Calculated properties

When a rearranged form of bare β-Ga2O3(010), after adsorbing 10.2 HF per nm² (1.37 nm² cell) is calculated with r²SCAN+rVV10 (remark: a rebuilt layer, which a real surface needn't reach), the mean net atomic charge (Bader) of added H with 1 O neighbours is 0.65 e and the ⟨d(H–O)⟩ for added H bonded to 1 O is 0.982 Å.

When gaseous AlH(NMe3) (name: hydrido(trimethylamine)aluminium) is calculated with ωB97X-D3(BJ), the distance from central Al to ligand H is 1.672 Å, the distance between Al and N is 2.188 Å and the H-Al-N bond angle is 85 deg.

We ran DFT (PBEsol) on S randomly substituted for C in CTa (Fm-3m, No. 225) (6% of C sites, equivalent to 2.9 per 100 total lattice sites) and found that its atomic RMSD from ideal lattice sites is 0.10 Å and its largest principal strain against the perfect crystal at equal volume (in any cell, uncertain by up to 2 points) is 0.1 %.

When a Ga atom (bonded to 4 O; 3.65 Å from the defect) at an O vacancy (charge 0; the missing O was bonded to 3 In and 1 Ga; nearest metals In at 1.8 Å, Ga at 1.9 Å, In at 2.6 Å, In at 3.4 Å and In at 3.6 Å) in amorphous In-Ga-Zn-O (In:Ga:Zn = 2:1:1) is calculated with DFT (r2SCAN) (remark: not checked against measurements; a learned potential made the glass; with the core hole its sign may differ), the Ga 1s BE shift (initial state only) vs. mean Ga BE of the defect-free film is 0.45 eV and the initial-state Ga 1s core-level binding energy shift relative to the same atom in the defect-free structure is 0.21 eV.